When an O vacancy near the interface of amorphous HfO2 on amorphous In2O3 (1.0 Å into the amorphous HfO2 from interface 1) is calculated with HISS (remark: one site in one model; shallow levels aren't counted; a lower structure may be missing), the charge state stable throughout the band gap of amorphous In₂O₃ is 2 e.